First-principles data

gas-phase reaction CH3CH2SH + SiH(NH2)3 → H2 + Si(NH2)3(SCH2CH3), second reactant: a molecular model of a hydride on nitride; surface modeled: silicon nitride
functional: r2SCAN-D4//ωB97X-D3(BJ)
remark: not checked against measurements
H(TS) − H(separated reactants) at 298 K on the singlet (S = 0) surface: 126.5 kJ mol⁻¹

gas-phase reaction Ru(tmm)(CO)2 + Si(OH)3(Si(OH)3) → Ru(Si(OH)3)2(tmm)(CO)2, second reactant: a molecular model of an oxygen vacancy, which is an Si-Si bond; surface modeled: silica; tmm: trimethylenemethane
functional: ωB97M-V//ωB97X-D3(BJ)
remark: not checked against measurements
H(TS) − H(separated reactants) at 298 K on the singlet (S = 0) surface: -29.3 kJ mol⁻¹

gas-phase reaction Rh(MeCp)(chd) → Rh(cyclo[CH2CHCHCHCHCH]) + cyclo[C(CH3)CHCH2CHCH], chd: 1,3-cyclohexadiene
functional: r2SCAN+rVV10//PBE0-D3(BJ)
remark: the same calculation in ωB97M-V missed its lab check on main-group barriers; the saddle lies below the separated products
activation enthalpy ΔH‡ at 298 K, one step: 271.0 kJ mol⁻¹

gas-phase reaction Sn(OMe)4 + H2O → Sn(OH)(OMe)3 + MeOH
functional: ωB97M-V//PBE0-D3(BJ)
remark: not checked against measurements; the saddle lies below the separated products; the reactants first form a complex; the barrier from the reactants' complex may be much higher
enthalpy of activation at 298 K (one step, relative to separated reactants): -16.4 kJ mol⁻¹
single-step activation free energy from separated reactants at 298 K and 1 bar: 32 kJ mol⁻¹
single-step activation free energy from separated reactants at 500 K and 1 bar: 64 kJ mol⁻¹
single-step activation free energy from separated reactants at 700 K and 1 bar: 95 kJ mol⁻¹

the gas-phase reaction B(NEtMe)3 → B(NHMe)(NEtMe)2 + C2H4
functional: PBE0-D3(BJ)
remark: not checked against measurements
ΔH‡_298K for a single step: 286.9 kJ mol⁻¹
entropy change from reactants to transition state at 298 K and 1 bar, one step: 6 J/(mol K)

W(CO)$_{5}$ + CH$_{4}$ → WH(CH$_{3}$)(CO)$_{5}$ (gas phase, oxidative addition)
functional: PBE0-D3(BJ)//ωB97X-D3(BJ)
remark: the same calculation in ωB97M-V missed its lab check on activation energies
H(TS) − H(separated reactants) at 298 K on the singlet (S = 0) surface: 78.1 kJ mol⁻¹

gas-phase reaction InMe2(dmp) + NH3 → InMe(NH2)(dmp) + CH4, dmp: 3-dimethylaminopropyl
functional: ωB97M(2)//PBE0-D3(BJ)
remark: not checked against measurements; the barrier from the reactants' complex may be much higher
enthalpy of activation at 298 K (one step, relative to separated reactants): 102.4 kJ mol⁻¹

gas-phase reaction Lu(NEt2)3 → LuH(NEt2)2 + EtN=CHMe
functional: r2SCAN-D4//PBE0-D3(BJ)
remark: not checked against measurements; the saddle lies below the separated products
ΔH‡_298K for a single step: 77.3 kJ mol⁻¹

the gas-phase reaction RuF5 + H2 → RuHF4 + HF
functional: ωB97M-V//PBE0-D3(BJ)
remark: not checked against measurements; oxidative addition wasn't searched
enthalpy of activation at 298 K (one step, relative to separated reactants): 47.0 kJ mol⁻¹
single-step activation free energy from separated reactants at 298 K and 1 bar: 82 kJ mol⁻¹
single-step activation free energy from separated reactants at 500 K and 1 bar: 106 kJ mol⁻¹
single-step activation free energy from separated reactants at 700 K and 1 bar: 131 kJ mol⁻¹

gas-phase reaction HfCp2Cl2 + NH3 → HfCpCl2(NH2) + CpH
functional: ωB97M(2)//PBE0-D3(BJ)
remark: not checked against measurements; the barrier from the reactants' complex may be much higher
enthalpy of activation at 298 K (one step, relative to separated reactants): 140.2 kJ mol⁻¹

gas-phase abstraction reaction of H atoms with MoO$_{2}$Cl$_{2}$ to give MoO$_{2}$Cl and HCl
functional: CCSD(T)//ωB97X-D3(BJ)
remark: the same calculation in ωB97M-V missed its lab check on activation energies; a lower saddle may exist; its basis overbinds saddles with such heavy atoms, so the barrier is probably too low
Δ‡H at 298 K (doublet PES, referenced to separated reactants): 9.9 kJ mol⁻¹

gas-phase reaction Mo(NEtMe)4 → Mo(NHMe)(NEtMe)3 + C2H4
functional: ωB97M(2)//PBE0-D3(BJ)
remark: not checked against measurements
ΔH‡_298K for a single step: 279.8 kJ mol⁻¹

gas-phase reaction Pt(acac)2 + HF → PtF(acac) + Hacac, acac: acetylacetonato
functional: ωB97M-V//PBE0-D3(BJ)
remark: not checked against measurements; the saddle lies below the separated products; a lower saddle may have been missed; the barrier from the reactants' complex may be much higher
enthalpy of activation at 298 K (one step, relative to separated reactants): 99.4 kJ mol⁻¹
single-step activation free energy from separated reactants at 298 K and 1 bar: 136 kJ mol⁻¹
single-step activation free energy from separated reactants at 500 K and 1 bar: 163 kJ mol⁻¹
single-step activation free energy from separated reactants at 700 K and 1 bar: 189 kJ mol⁻¹

gas-phase reaction Al(N(CH3)2)2Cp → Al(CH3NCH2)Cp + HN(CH3)2
functional: ωB97M-V//PBE0-D3(BJ)
remark: this method missed its lab check on main-group barriers; the saddle lies below the separated products
activation enthalpy ΔH‡ at 298 K, one step: 212.9 kJ mol⁻¹

gas-phase reaction BiH2(NEt2) → BiH3 + EtN=CHMe
functional: r2SCAN-D4//PBE0-D3(BJ)
remark: not checked against measurements
ΔH‡_298K for a single step: 225.2 kJ mol⁻¹

gas-phase reaction Zn(tBu)Cl → ZnHCl + Me2C=CH2
functional: ωB97M(2)//PBE0-D3(BJ)
remark: not checked against measurements
ΔH‡_298K for a single step: 223.7 kJ mol⁻¹